Calculated properties

At the r2SCAN level, Ba₂SrCaAg [P4/mmm, #123] shows an absorptive part of the interband relative permittivity at 0.5 eV of 51, an absorptive part of the interband relative permittivity at 0.75 eV of 33, an absorptive part of the interband relative permittivity at 1 eV of 31, an absorptive part of the interband relative permittivity at 1.25 eV of 18, an absorptive part of the interband relative permittivity at 1.5 eV of 13 and an absorptive part of the interband relative permittivity at 2 eV of 5.0. According to r2SCAN, HfPd5Cu2 [I4/mmm] has an absorptive part of the interband relative permittivity at 3 eV of 14 and an absorptive part of the interband relative permittivity at 5 eV of 6.7. At the r2SCAN level, Sc₂Cu₆Zn [P3̄m1, #164] shows an absorptive part of the interband relative permittivity at 3 eV of 10 and an absorptive part of the interband relative permittivity at 5 eV of 6.0. According to r2SCAN, MgIrIn [Pmmm, #47] has an absorptive part of the interband relative permittivity at 3 eV of 4.6 and an absorptive part of the interband relative permittivity at 5 eV of 9.0. According to r2SCAN, CaRhGe [P4/nmm, #129] has an absorptive part of the interband relative permittivity at 0.5 eV of 15, an absorptive part of the interband relative permittivity at 0.75 eV of 17, an absorptive part of the interband relative permittivity at 1 eV of 23, an absorptive part of the interband relative permittivity at 1.25 eV of 20, an absorptive part of the interband relative permittivity at 1.5 eV of 16 and an absorptive part of the interband relative permittivity at 2 eV of 17. According to r2SCAN, Mg₃RuPd₂Ga₃ [P6̄2m, #189] has an absorptive part of the interband relative permittivity at 3 eV of 12 and an absorptive part of the interband relative permittivity at 5 eV of 6.5. According to r2SCAN, SnTa3S6 [P63/mcm] has an absorptive part of the interband relative permittivity at 0.5 eV of 6.7, an absorptive part of the interband relative permittivity at 0.75 eV of 1.8, an absorptive part of the interband relative permittivity at 1 eV of 2.1, an absorptive part of the interband relative permittivity at 1.25 eV of 1.7, an absorptive part of the interband relative permittivity at 1.5 eV of 2.0 and an absorptive part of the interband relative permittivity at 2 eV of 8.2. According to r2SCAN, Pd2AgAl8 [C2/m] has an absorptive part of the interband relative permittivity at 3 eV of 21 and an absorptive part of the interband relative permittivity at 5 eV of 4.8.